{"compound": "hexagonal TaSi2(10-10)/cubic HgF2(110) interface", "method": "r²SCAN+rVV10 with HSE06 band edges", "remark": "this method failed a lab check: a barrier's change between two metals on one substrate", "Schottky barrier Φ_n [eV]": -0.176, "Schottky barrier Φ_p [eV]": 2.66}
{"compound": "cubic Li2S(111)/orthorhombic Au2O3(010) heterojunction", "method": "r²SCAN+rVV10 with HSE06 band edges", "valence-band edge of Li2S above that of Au2O3 [eV]": -0.0377, "conduction-band edge of Li2S above that of Au2O3 [eV]": 1.79}
{"compound": "cubic GaAs(100) with a cubic CsPbBr3(100) overlayer, fit 2", "method": "r²SCAN+rVV10", "separation work [J/m²]": 0.605, "shortest nearest-neighbour distance across the interface [Å]": 2.64, "potential step due to the interface dipole [eV]": -0.483}
{"compound": "hexagonal Hf2S(10-12)/cubic SrTe(100) interface", "method": "r²SCAN+rVV10 with HSE06 band edges", "remark": "this method failed a lab check: a barrier's change between two metals on one substrate", "Schottky barrier Φ_n [eV]": 0.0524, "Schottky barrier Φ_p [eV]": 2.15}
{"compound": "tetragonal TaAs(001)/hexagonal GaN(11-20) interface", "method": "r²SCAN+rVV10 with HSE06 band edges", "remark": "this method failed a lab check: a barrier's change between two metals on one substrate", "Schottky barrier Φ_n [eV]": 0.770, "Schottky barrier Φ_p [eV]": 2.43}
{"compound": "rhombohedral ZnSnO3(11-20) with a cubic TmAu(100) overlayer", "method": "r²SCAN+rVV10", "remark": "this method failed a lab check: work of separation", "separation work [J/m²]": 4.62}
{"compound": "VMgO2", "space_group": "Fd-3m", "method": "HSE06 hybrid DFT", "calculated E_g (direct) [eV]": 3.12}
{"compound": "cubic Co2FeAl(110)/cubic BP(110) interface", "method": "r²SCAN+rVV10 with HSE06 band edges", "remark": "this method failed a lab check: a barrier's change between two metals on one substrate", "Schottky barrier Φ_n [eV]": 1.24, "Schottky barrier Φ_p [eV]": 0.706}
{"compound": "P63/mmc Os(10-10) on F-43m SiC(110)", "method": "r²SCAN+rVV10 with HSE06 band edges", "remark": "this method failed a lab check: a barrier's change between two metals on one substrate", "Schottky barrier Φ_n [eV]": 0.761, "Schottky barrier Φ_p [eV]": 1.46}
{"compound": "cubic Al(111)/orthorhombic P2O5(100) interface", "method": "r²SCAN+rVV10 with HSE06 band edges", "remark": "this method failed a lab check: a barrier's change between two metals on one substrate", "Schottky barrier Φ_n [eV]": 0.675, "Schottky barrier Φ_p [eV]": 6.93}
{"compound": "a-HfSiO4–La interface", "method": "r2SCAN meta-GGA", "remark": "a learned potential made the glass; this method failed a lab check: effective work function on HfO₂", "Φ_m,eff [eV]": 3.73}
{"compound": "cubic CaF2(111) with a rhombohedral NiCl2(0001) overlayer", "method": "r²SCAN+rVV10", "separation work [J/m²]": 0.207, "shortest nearest-neighbour distance across the interface [Å]": 3.13, "potential step due to the interface dipole [eV]": -0.118}
{"compound": "cubic NaCl(110)/orthorhombic CaSnO3(100) heterojunction, fit 2", "method": "r²SCAN+rVV10 with HSE06 band edges", "valence-band edge of NaCl above that of CaSnO3 [eV]": -1.16, "conduction-band edge of NaCl above that of CaSnO3 [eV]": 1.32}
{"compound": "CsRb2LuNb2O8", "space_group": "P-3m1", "method": "G0W0 with spin-orbit coupling", "calculated E_g [eV]": 6.87}
{"compound": "cubic CdS(110)/cubic NaBr(110) heterojunction, fit 2", "method": "r²SCAN+rVV10 with HSE06 band edges", "valence-band edge of CdS above that of NaBr [eV]": 1.09, "conduction-band edge of CdS above that of NaBr [eV]": -2.13}
{"compound": "P42/mnm MgF2(110) on Pnma SrZnO2(001)", "method": "r²SCAN+rVV10", "separation work [J/m²]": 1.07, "shortest nearest-neighbour distance across the interface [Å]": 2.01, "potential step due to the interface dipole [eV]": 1.43}
{"compound": "I41/a CaZnF4(101) on R-3m B6As(01-12)", "method": "r²SCAN+rVV10 with HSE06 band edges", "valence-band edge of CaZnF4 above that of B6As [eV]": -4.39, "conduction-band edge of CaZnF4 above that of B6As [eV]": 0.0467}
{"compound": "β-In0.25Ga1.75O3/β-AlGaO3 on β-Al0.25Ga1.75O3(001)", "method": "a dielectric-dependent hybrid + spin-orbit coupling", "remark": "this method failed a lab check: barrier for holes", "valence-band edge of β-In0.25Ga1.75O3 above that of β-AlGaO3 [eV]": 0.0900}
{"compound": "Cd3TeS2", "space_group": "Fdd2", "method": "r²SCAN+rVV10", "net magnetization [μB per atom]": 0.00}
{"compound": "cubic LiCl(100)/hexagonal ZnO(10-10) heterojunction", "method": "r²SCAN+rVV10 with HSE06 band edges", "valence-band edge of LiCl above that of ZnO [eV]": -1.09, "conduction-band edge of LiCl above that of ZnO [eV]": 4.29}
{"compound": "cubic BN(100) with a tetragonal Ta2B(001) overlayer", "method": "r²SCAN+rVV10", "remark": "this method failed a lab check: work of separation", "separation work [J/m²]": 5.21}
{"compound": "cubic RuAl(100)/monoclinic HfO2(11-1) interface", "method": "r²SCAN+rVV10 with HSE06 band edges", "remark": "this method failed a lab check: a barrier's change between two metals on one substrate", "Schottky barrier Φ_n [eV]": 2.14, "Schottky barrier Φ_p [eV]": 3.53}
{"compound": "AgNbO3/NaSbO3, (001) orientation, at the in-plane lattice constant of NdGaO3", "method": "a dielectric-dependent hybrid + spin-orbit coupling", "remark": "this method failed a lab check: barrier for electrons", "conduction-band edge of NaSbO3 above that of AgNbO3 [eV]": -0.290}
{"compound": "Im-3m Fe(110) on P41212 SiO2(100)", "method": "r²SCAN+rVV10 with HSE06 band edges", "remark": "this method failed a lab check: a barrier's change between two metals on one substrate", "Schottky barrier Φ_n [eV]": 3.32, "Schottky barrier Φ_p [eV]": 4.24}
{"compound": "cubic LiBr(100)/trigonal CaZn2P2(10-11) heterojunction", "method": "r²SCAN+rVV10 with HSE06 band edges", "valence-band edge of LiBr above that of CaZn2P2 [eV]": -2.87, "conduction-band edge of LiBr above that of CaZn2P2 [eV]": 1.76}
{"compound": "YHSe", "space_group": "P63/mmc", "method": "r2SCAN meta-GGA", "misfit strain for the best symmetry-preserving match to Si(111) [%]": 0.1, "area of the smallest cell lattice-matched to silicon (111) to within 2% [Å²]": 13, "misfit strain for the best simple symmetry-preserving match to Si(111) [%]": 0.1, "lattice mismatch strain with Si(111) at the best simple match [%]": 0.1}
{"compound": "cubic RbCl(100)/tetragonal Ca4Sb2O(001) heterojunction, fit 2", "method": "r²SCAN+rVV10 with HSE06 band edges", "valence-band edge of RbCl above that of Ca4Sb2O [eV]": -4.32, "conduction-band edge of RbCl above that of Ca4Sb2O [eV]": 0.610}
{"compound": "Ta4CN", "space_group": "P-3m1", "system": "anion: N", "method": "r²SCAN+rVV10", "hydrolysis energy (forming NH3) [eV per H₂O]": -1.01}
{"compound": "orthorhombic Ni2Si(100)/hexagonal Li3As(10-10) interface, fit 3", "method": "r²SCAN+rVV10 with HSE06 band edges", "remark": "this method failed a lab check: a barrier's change between two metals on one substrate", "Schottky barrier Φ_n [eV]": 0.0969, "Schottky barrier Φ_p [eV]": 0.985}
{"compound": "In0.125Ga0.875Sb/AlAs0.5Sb0.5 on GaSb(001)", "method": "HSE06 + spin-orbit coupling", "conduction-band edge of AlAs0.5Sb0.5 above that of In0.125Ga0.875Sb [eV]": 0.207, "valence-band edge of In0.125Ga0.875Sb above that of AlAs0.5Sb0.5 [eV]": 0.660, "calculated energy gap of AlAs0.5Sb0.5 [eV]": 1.32}
{"compound": "cubic BeSe(100) with a cubic GaAs(100) overlayer", "method": "r²SCAN+rVV10", "separation work [J/m²]": 0.684, "shortest nearest-neighbour distance across the interface [Å]": 2.16, "potential step due to the interface dipole [eV]": -0.539}
{"compound": "CdSe(10-10) contacted by Y3Si5", "method": "r2SCAN meta-GGA", "interface energy per unit area [J/m²]": -0.720}